[Boltzmann equation in PET-MAD, on a structure that the potential relaxed and DFT didn't] KBaSnNbO6 in F-43m, temperature: 300: orientationally averaged κph at T = 300 K from the BTE with MLIP force constants = 10.09 W m⁻¹ K⁻¹, highest principal lattice thermal conductivity at 300 K from the Peierls–Boltzmann equation with a machine-learned force field = 10.09 W m⁻¹ K⁻¹, lattice thermal conductivity along the least conductive direction at 300 K (BTE, machine-learned potential) = 10.09 W m⁻¹ K⁻¹, lattice thermal conductivity anisotropy ratio κ_max/κ_min at 300 K (BTE, machine-learned potential) = 1.00, orientation-averaged phonon thermal conductivity at 300 K excluding phonon-isotope scattering (BTE with MLIP force constants) = 10.23 W m⁻¹ K⁻¹, average fractional linewidth Γ/ω at T = 300 K from the phonon BTE with an ML potential = 1.40 %